DFT results

| Formula | Symmetry | Case | Method | Total magnetic moment per atom [μB per atom] |
|---|---|---|---|---|
| CrLaAs2 | R-3m, #166 | - | WC | 0.72 |
| USi(010) surface | Pnma, #62 | film thickness 7.0 Å | BEEF-vdW | 0.82 |